Calculated properties

We ran r2SCAN+rVV10 on Rb2PuSe3 (C2/m) (remark: the magnetic order is undecided) and found that its net magnetization is 0.7 μ_B/atom.
We ran r2SCAN+rVV10 on BiGa2S4 (P4/nnc) and found that its net magnetization is 0.0 μ_B/atom.
When CsV3O6(SeO3)2 (P63) is calculated with r2SCAN+U, the net magnetization is 0.0 μ_B/atom.
We ran r2SCAN on Tl5As (C2/m) and found that its net magnetization is 0.0 μ_B/atom.
When CsGeB3O7 (Pna21) is calculated with r2SCAN, the net magnetization is 0.0 μ_B/atom.
When Bi3OS3 (P63/m) is calculated with r2SCAN+rVV10, the net magnetization is 0.0 μ_B/atom.
When Ga3AsTe2Se (Cm) is calculated with rev-vdW-DF2, the net magnetization is 0.0 μ_B/atom.
When CaVO2 (Fd-3m) is calculated with r2SCAN+U, the net magnetization is 0.0 μ_B/atom.
We ran r2SCAN on ZrInSn (Cmcm) and found that its net magnetization is 0.0 μ_B/atom.
We ran OFR2 on MnFeCo2 (P4/mmm) and found that its net magnetization is 2.2 μ_B/atom.
When TiSi2O6 (C2) is calculated with r2SCAN, the net magnetization is 0.0 μ_B/atom.
When βII-Li2FeSiO4 is calculated with r2SCAN, the net magnetization is 0.0 μ_B/atom.
When Al3Ge (Pm-3m) is calculated with r2SCAN, the net magnetization is 0.0 μ_B/atom.
When SrAs2O6 (P63/mcm) is calculated with HSE06, the net magnetization is 0.0 μ_B/atom.
When HfTaAs (Pnma) is calculated with r2SCAN, the net magnetization is 0.0 μ_B/atom.
We ran r2SCAN+rVV10 on Sb3Te2S (P-3m1) and found that its net magnetization is 0.0 μ_B/atom.